bixbyite indium(III) oxide, substitutional N impurity at the O site paired with a substitutional Ti impurity at the In site, charge +3, spin 1/2, on the In site with 6 O at a mean 2.19 Å, about C1 symmetry, nucleus: In with 5 O at 2.11 to 2.18 Å, 2.63 Å from the atom with the most spin
functional: HSE06 hybrid DFT
CQ(¹¹⁵In): 288 MHz
EFG asymmetry parameter η: 0.19
Voronoi spin population of the atom: 0.011 electrons
PAW-sphere s spin population of the atom: -0.001 electrons
atomic p spin population ρp (PAW sphere): 0.003 electrons
atomic d spin population ρd (PAW sphere): 0.005 electrons

a-Al2O3-coated a-InGa3Zn2O8, O atom (bonded to 1 Ga at 1.82 Å, 1 Zn at 1.98 Å and 1 In at 2.08 Å; 1.6 Å from the defect's centre; 3.0 Å into the amorphous InGa3Zn2O8 from the interface) at interstitial H (charge +1; 1.6 Å into the amorphous InGa3Zn2O8 from the interface) in a stack
functional: HSE06 ΔSCF
remark: atoms' shifts narrowly missed their lab check; one small model of the interface
O 1s binding energy shift with respect to the same atom without the defect: 0.56 eV